trigonal lanthanum oxyselenide (P-3m1), uniaxial [0001] strain of +0.75% | DFT-LDA | hole mass (harmonic mean over directions): 0.836 m_e